crystal & space group & theory & volume per atom [A^3/atom] \\
\hline
CdZn4S4Se & R3m & PBE & 22 \\